Calculated properties

KLi$_3$In$_4$Te$_8$ (P-4, no. 81), (101) slab by r²SCAN+rVV10 => γ$_{surf}$ 0.3 J/m2